{"compound": "rhombohedral CdSnS3", "space_group": "R-3", "method": "DFT-LDA", "incompressibility [GPa]": 73}
{"compound": "hexagonal Ta4GeSiN2", "space_group": "P-6m2", "method": "DFT (PBEsol)", "incompressibility [GPa]": 237}
{"compound": "In3GaS4", "space_group": "R3m", "method": "HSE06+D3(BJ)", "incompressibility [GPa]": 37}
{"compound": "Gd3RbTl2S6", "space_group": "C2/m", "method": "DFT (PBEsol)", "incompressibility [GPa]": 48}
{"compound": "monoclinic Gd3CsNa2S6", "space_group": "C2/m", "method": "DFT (PBEsol)", "incompressibility [GPa]": 44}
{"compound": "tetragonal TaPd6Al", "space_group": "P4/mmm", "method": "PET-OMat-S (machine-learned potential)", "incompressibility [GPa]": 170}
{"compound": "Ca2OPo", "space_group": "P4/nmm", "method": "PET-MAD-S 1.6 (machine-learned potential)", "incompressibility [GPa]": 54}
{"compound": "Mg3Zn2O5", "space_group": "C2/m", "method": "PET-OMat-S (machine-learned potential)", "incompressibility [GPa]": 152}
{"compound": "tetragonal AgCu2Br4", "space_group": "I-4", "method": "GFN1-xTB (tight binding)", "incompressibility [GPa]": 13}
{"compound": "chalcopyrite silver gallium ditelluride", "method": "DFT (PBEsol)", "incompressibility [GPa]": 49, "observed": "bulk modulus = 35.7 GPa (chalcopyrite)"}
{"compound": "rhombohedral FeAlH6", "space_group": "R-3", "method": "r2SCAN meta-GGA", "incompressibility [GPa]": 43}
{"compound": "tetragonal La2Hf2O5Se2", "space_group": "I4/mmm", "method": "DFT (PBEsol)", "incompressibility [GPa]": 120}